{"compound": "Ca4Pt4AlCd", "space_group": "Pmmm", "system": "1 + 1 superlattice", "method": "r2SCAN-L", "density of states N(E) averaged over approximately EF ± 0.4 eV [states/eV per atom]": 0.397}
{"compound": "CVMo", "space_group": "P-3m1", "system": "2 + 2 superlattice", "method": "r2SCAN", "density of states N(E) averaged over approximately EF ± 0.4 eV [states/eV per atom]": 0.496}
{"compound": "rock-salt manganous oxide", "space_group": "Fm3̄m", "method": "rMGGAC", "remark": "not the ground state", "density of states N(E) averaged over approximately EF ± 0.4 eV [states/eV per atom]": 0.170, "DOS spin polarization near EF [%]": 86.10, "maximum local spin moment [μB]": 4.562, "expt.": "ordered moment = 4.79 μB (for Mn)"}
{"compound": "TiCu₅", "space_group": "Cmmm", "method": "r2SCAN+rVV10", "density of states N(E) averaged over approximately EF ± 0.4 eV [states/eV per atom]": 0.677}
{"compound": "Mo₂CoPt", "space_group": "I4/mmm", "method": "LAK", "density of states N(E) averaged over approximately EF ± 0.4 eV [states/eV per atom]": 0.712}
{"compound": "Ru2SiGe", "space_group": "Fm-3m", "system": "1 + 1 superlattice", "method": "HSE06", "density of states N(E) averaged over approximately EF ± 0.4 eV [states/eV per atom]": 0.119}
{"compound": "BaSrAu₂Si₂", "space_group": "P6̄m2", "system": "superlattice with 4/4 periodicity", "method": "MS-PBEl", "density of states N(E) averaged over approximately EF ± 0.4 eV [states/eV per atom]": 0.552}
{"compound": "LiCu3", "space_group": "I4/mmm", "method": "PBEsol", "density of states N(E) averaged over approximately EF ± 0.4 eV [states/eV per atom]": 0.287}
{"compound": "Sc₃SiS₂", "space_group": "Immm", "method": "r2SCAN", "density of states N(E) averaged over approximately EF ± 0.4 eV [states/eV per atom]": 0.309}
{"compound": "Sr2AlInBi4", "space_group": "Pmma", "system": "2 + 2 superlattice", "method": "LDA", "remark": "doubtful: the k-mesh, or the interpolation on it, may be too coarse", "density of states N(E) averaged over approximately EF ± 0.4 eV [states/eV per atom]": 0.461}
{"compound": "Co₂PtPdCuSi", "space_group": "Pmm2", "system": "superlattice with 1/1 periodicity", "method": "PBEsol+SOC", "density of states N(E) averaged over approximately EF ± 0.4 eV [states/eV per atom]": 0.987, "maximum local spin moment [μB]": 1.276, "largest orbital moment magnitude on any atom [μB]": 0.092}
{"compound": "CoNiGa₂", "space_group": "P4/mmm", "system": "superlattice with 4/4 periodicity", "method": "mBEEF", "density of states N(E) averaged over approximately EF ± 0.4 eV [states/eV per atom]": 0.496}